Calculated properties

HfPb3O8 in Immm, no. 71 by PET-MAD-S 1.6 (machine-learned potential) (remark: doubtful: the cell and its end members may not have kept one structure) -> mixing energy relative to PbO2 and HfO2 in the P42/mnm structure 27.30 meV/atom